Simulation summary

Formula; Case; Functional; Remark; Result
MgF2 (110); ligand transfer F* + SiBr4 → Br* + SiFBr3, which hands Br to a top Mg atom (originally bonded to 5 F), 1.58 nm² cell; r²SCAN+rVV10; not checked against measurements; energy of the deepest well located, relative to the separated reactants -1.17 eV
fluorinated alpha-Al2O3(0001), 10.2 F/nm²; ligand transfer F* + SiCl3(CH3) → Cl* + SiFCl2(CH3), which hands Cl to a top Al atom (originally bonded to 2 O and 2 F), 1.37 nm² cell; rev-vdW-DF2//r²SCAN+rVV10; "not checked against measurements; the starting site has a lower form"; "energy of the deepest well located, relative to the separated reactants -0.84 eV; energy of the separated products relative to the most strongly bound state found 0.58 eV"
amorphous AlF3; ligand transfer F* + Sn(acac)2 → acac* + SnF(acac), which hands acac to a top Al atom (originally bonded to 5 F), 1.39 nm² cell; r²SCAN+rVV10; "not checked against measurements; one site of one small amorphous model"; "energy of the deepest well located, relative to the separated reactants -3.02 eV; energy of the separated products relative to the most strongly bound state found 2.40 eV"
F-covered monoclinic HfO2(-111), 18.3 F atoms/nm²; "ligand transfer F* + AlCl(CH3)2 → Cl* + AlF(CH3)2, which hands Cl to a top Hf atom (originally bonded to 5 F and 3 O; already with 1 Cl in place of as many F), 1.31 nm² cell"; rev-vdW-DF2//r²SCAN+rVV10; "not checked against measurements; the starting surface has a lower form; the surface is metastable, as it has a lower form"; energy of the deepest well located, relative to the separated reactants -1.57 eV
HfF4 (100); ligand transfer F* + HBr → Br* + HF, which hands Br to a top Hf atom (originally bonded to 6 F), 1.52 nm² cell; ωB97M-V//r²SCAN+rVV10; not checked against measurements; "energy of the deepest well located, relative to the separated reactants -0.69 eV; energy of the separated products relative to the most strongly bound state found 0.92 eV"
sixfold-coordinated site on ScF3(100); ligand transfer F* + HCl → Cl* + HF, which hands Cl to a top Sc atom (originally bonded to 6 F), 1.62 nm² cell; rev-vdW-DF2//r²SCAN+rVV10; not checked against measurements; "energy of the deepest well located, relative to the separated reactants -0.99 eV; energy of the separated products relative to the most strongly bound state found 1.21 eV"